## Al2PtBa [R3m]
PBEsol results
second-order elastic constant C13: 29.81 GPa
second-order elastic constant C33: 79.30 GPa
second-order elastic constant C44: 15.02 GPa
Poisson's ratio (Voigt–Reuss–Hill average): 0.302
aggregate compressional wave velocity VP: 3.936 km/s
vt (polycrystal): 2.097 km/s